S2Cl2 (Fdd2) / r²SCAN+D4 / mean atomic volume: 27 Å³/atom
AcGe (Cmcm) / DFT-r2SCAN / mean atomic volume: 30 Å³/atom
NaAgO2 (P21/c) / DFT-r2SCAN / mean atomic volume: 13 Å³/atom
SrAlRuO5 (C2/c) / DFT-r2SCAN / mean atomic volume: 13 Å³/atom